DFT results

crystal  system  theory  remark  result
gaseous Ru(C5Me5)2  -  ωB97M-V//PBE0-D3(BJ)  -  ground-state spin multiplicity 1
gaseous As(SiH3)⁺  rearranged, cation of: (silyl)arsenic  ωB97M-V//ωB97X-D3(BJ)  -  spin multiplicity of the ground state 2
gaseous CH2C(O)OH  -  ωB97M-V//ωB97X-D3(BJ)  -  ground-state spin multiplicity 2
gaseous ZnEt  -  ωB97M-V//PBE0-D3(BJ)  -  ground-state spin multiplicity 2
gaseous Rh(acnac)3  acnac: 4-methylamino-3-penten-2-onato  ωB97M-V//PBE0-D3(BJ)  -  ground-state spin multiplicity 1
gaseous RhCp(SMe2)⁻  anion of: (cyclopentadienyl)(dimethyl sulfide)rhodium  ωB97M-V//ωB97X-D3(BJ)  -  spin multiplicity of the ground state 2
gaseous La(OMe)2⁻  anion of: dimethoxolanthanum  ωB97M-V//ωB97X-D3(BJ)  -  spin multiplicity of the ground state 1
gaseous IrF3  name: iridium trifluoride  ωB97M-V//ωB97X-D3(BJ)  -  spin multiplicity of the ground state 3
gaseous RuF(OH)⁻  anion of: fluoro(hydroxo)ruthenium  ωB97M-V//ωB97X-D3(BJ)  -  spin multiplicity of the ground state 4
gaseous MoOF2  name: difluorooxomolybdenum  ωB97M-V//ωB97X-D3(BJ)  -  spin multiplicity of the ground state 3
gaseous Nb(OH)2⁻  anion of: dihydroxoniobium  ωB97M-V//ωB97X-D3(BJ)  -  spin multiplicity of the ground state 3
gaseous FeO⁺  cation of: iron monoxide  ωB97M-V//ωB97X-D3(BJ)  -  spin multiplicity of the ground state 6
gaseous RhS  name: rhodium monosulfide  ωB97M-V//ωB97X-D3(BJ)  -  spin multiplicity of the ground state 4
gaseous RhF(CO)3  name: tricarbonylfluororhodium  ωB97M-V//ωB97X-D3(BJ)  -  spin multiplicity of the ground state 1
gaseous MnI(CO)5  -  ωB97M-V//PBE0-D3(BJ)  -  ground-state spin multiplicity 1
gaseous MnS⁺  cation of: manganese monosulfide  ωB97M-V//ωB97X-D3(BJ)  spin-contaminated  spin multiplicity of the ground state 5
gaseous Mo(CO)(PH3)  name: carbonyl(phosphine)molybdenum  ωB97M-V//ωB97X-D3(BJ)  a ground state's spin is unsure; the neutral has a lower form  spin multiplicity of the ground state 3
gaseous Ru(CO)2(CNMe)⁺  cation of: dicarbonyl(methyl isocyanide)ruthenium  ωB97M-V//ωB97X-D3(BJ)  -  spin multiplicity of the ground state 2
gaseous CoHCl2⁻  anion of: dichlorohydridocobalt  ωB97M-V//ωB97X-D3(BJ)  -  spin multiplicity of the ground state 4
gaseous Ru(cyclo[C(CH(CH3)2)CHCHC(CH2)CHCH])(tmm)  tmm: trimethylenemethane  ωB97M-V//ωB97X-D3(BJ)  -  ground-state spin multiplicity 2
gaseous WH⁺  cation of: tungsten monohydride  ωB97M-V//ωB97X-D3(BJ)  -  spin multiplicity of the ground state 5
gaseous OsH3⁻  anion of: osmium trihydride  ωB97M-V//ωB97X-D3(BJ)  a ground state's spin is unsure  spin multiplicity of the ground state 3
gaseous RuH(PF3)2  name: hydridobis(trifluorophosphine)ruthenium  ωB97M-V//ωB97X-D3(BJ)  -  spin multiplicity of the ground state 2
gaseous Rh(acac)(C2H4)⁺  cation of: (acetylacetonato)(ethylene)rhodium  ωB97M-V//ωB97X-D3(BJ)  -  spin multiplicity of the ground state 2
gaseous Nb(OMe)2⁻  anion of: dimethoxoniobium  ωB97M-V//ωB97X-D3(BJ)  -  spin multiplicity of the ground state 3
gaseous Ti(NEt2)2  name: bis(diethylamido)titanium  ωB97M-V//ωB97X-D3(BJ)  -  spin multiplicity of the ground state 3
gaseous Mo(PF3)3⁻  anion of: tris(trifluorophosphine)molybdenum  ωB97M-V//ωB97X-D3(BJ)  -  spin multiplicity of the ground state 2
gaseous RuCl(CO)3⁺  cation of: tricarbonylchlororuthenium  ωB97M-V//ωB97X-D3(BJ)  -  spin multiplicity of the ground state 1
gaseous Mo(MeCp)(NO)⁺  cation of: (methylcyclopentadienyl)(nitrosyl)molybdenum  ωB97M-V//ωB97X-D3(BJ)  spin-contaminated  spin multiplicity of the ground state 2
gaseous [MoEt5]2  -  ωB97M-V//PBE0-D3(BJ)  a ground state's spin is unsure  ground-state spin multiplicity 3
gaseous RhO3⁺  cation of: rhodium trioxide  ωB97M-V//ωB97X-D3(BJ)  a ground state's spin is unsure; spin-contaminated  spin multiplicity of the ground state 3
gaseous InO2⁺  cation of: indium dioxide  ωB97M-V//ωB97X-D3(BJ)  a ground state's spin is unsure; spin-contaminated  spin multiplicity of the ground state 1